First-principles data

[WC] anti-CdCl2-type Y2C, shear strain of +2.25% between the [11-20] and [0001] directions: density of states within about 0.2 eV of the Fermi level = 0.936 states/eV per atom, mean Fermi velocity = 2.161 10⁵ m/s
[GFN1-xTB (tight binding)] ZrW2S4Se2 (P-3m1): density of states within about 0.2 eV of the Fermi level = 0.423 states/eV per atom
[r2SCAN-L] γ-FeSi2, shear strain of +1.5% between the [110] and [001] directions: density of states within about 0.2 eV of the Fermi level = 0.884 states/eV per atom, mean Fermi velocity = 4.020 10⁵ m/s, energy relative to the unstrained cell = 0.375 meV/atom, shear stress = 0.602 GPa
[r2SCAN+rVV10] Ba6MgPbO2 (Fm-3m), +2% biaxial strain in (001), no Poisson relaxation: density of states within about 0.2 eV of the Fermi level = 0.883 states/eV per atom, energy relative to the unstrained cell = 6.185 meV/atom, mean in-plane stress, positive in tension = 1.396 GPa
[r2SCAN] Fe5Si (P-62m), +1% biaxial strain in the (0001) plane, other dimensions held: density of states within about 0.2 eV of the Fermi level = 0.758 states/eV per atom, spin polarisation near the Fermi level = -58.63 %, largest spin moment on one atom = 2.719 μB
[r2SCAN+SOC] Sc2AuTl (P4/mmm): density of states within about 0.2 eV of the Fermi level = 0.711 states/eV per atom, mean Fermi velocity = 3.799 10⁵ m/s
[MS0] Hf2TaSe4Te2 (C2/m), shear strain of +0.75% between the [010] and [001] directions: density of states within about 0.2 eV of the Fermi level = 0.363 states/eV per atom
[LDA] Al2Co5Ni (I4/mmm): density of states within about 0.2 eV of the Fermi level = 1.534 states/eV per atom, spin polarisation near the Fermi level = -50.99 %, largest spin moment on one atom = 1.155 μB, magnetocrystalline anisotropy (positive for an easy axis) = -0.049 meV/atom, magnetocrystalline anisotropy per volume (positive for an easy axis) = -0.749 MJ/m³, orbital moment of the most magnetic element = 0.070 μB
[HISS] Mg4CeNdSi4 (I4/mmm): density of states within about 0.2 eV of the Fermi level = 0.460 states/eV per atom, spin polarisation near the Fermi level = 53.55 %, largest spin moment on one atom = 3.466 μB
[optPBE-vdW] La6In2C (Fm-3m), at 6 GPa: density of states within about 0.2 eV of the Fermi level = 0.958 states/eV per atom
[HISS] Rh2Ir3Pt3 (C222): density of states within about 0.2 eV of the Fermi level = 0.808 states/eV per atom
[HSE12s] TaPd6Zn (P4/mmm): density of states within about 0.2 eV of the Fermi level = 0.179 states/eV per atom
[PBEsol+D3(BJ)] CuClI (P-1): density of states within about 0.2 eV of the Fermi level = 0.590 states/eV per atom
[r2SCAN+SOC] Al5SiTe4 (I4/m): density of states within about 0.2 eV of the Fermi level = 0.264 states/eV per atom
[r2SCAN] V4Nb4Mo (I4/mmm): density of states within about 0.2 eV of the Fermi level = 1.374 states/eV per atom
[vdW-DF2] Sr2Cu3O5 (Cmmm), ε_[100] = +1.6%, uniaxial: density of states within about 0.2 eV of the Fermi level = 0.320 states/eV per atom